RuNi (space group R-3m); revTPSS; density of states within about 0.2 eV of the Fermi energy: 1.269 states/eV per atom; mean Fermi speed: 3.743 10⁵ m/s
InBSb2 (space group R3m); DFT-r2SCAN; density of states within about 0.2 eV of the Fermi energy: 0.183 states/eV per atom; mean Fermi speed: 4.488 10⁵ m/s
PtRuGeSi (space group P4mm); DFT-PBEsol; density of states within about 0.2 eV of the Fermi energy: 0.405 states/eV per atom; mean Fermi speed: 4.466 10⁵ m/s
Si4C (space group Cm); DFT-r2SCAN; density of states within about 0.2 eV of the Fermi energy: 0.087 states/eV per atom